Crystal  Space group  Case  Functional  Result
NbMn  Cmmm  -  DFT-LDA  near-Fermi-level density of states (DOS, window half-width ≈ 0.2 eV) 1.139 states/eV per atom; average Fermi velocity 3.745 10⁵ m/s; spin polarisation near the Fermi level 29.21 %; maximum local spin moment 0.529 Bohr magnetons
Au1 Cu1  #59  (100) surface plane, 5.6 Å film  DFT-LDA  electron work function 5.13 eV
ZnSe  -  (110) film, about 8 Å thick, with Te for the outermost Se  revTPSS  E$_{vac}$ − E$_{VBM}$ 5.05 eV
Al10 Nb1 W1  #149  neutral antisite Nb on the Al sublattice (site 1 of 5), 36-atom cell  DFT (PBE)  average outward displacement of the defect's nearest neighbors 0.025 angstrom; maximum atomic displacement in the host lattice 0.047 angstrom